With DD-PBE0 on HSE06 geometries, we obtain for an Al vacancy (VAl) in θ-Al2O3 (charge state 0, total spin 3/2, Al site with CN = 4 (avg. Al–O 1.77 Å), point group ≈ C2) (remark: the ground state is unsure) a total spin population on the Al atoms of -0.05 electrons and a total spin population on the O atoms of 3.05 electrons.

Calculations on Si incorporated on the N sublattice (SiN) in wurtzite AlN (charge state +2, total spin 3/2, approximate point group C3v) with HSE06 yield a total spin population on the Al atoms of 0.64 electrons, a total spin population on the N atoms of 0.91 electrons and a total spin population on the Si atoms of 1.45 electrons.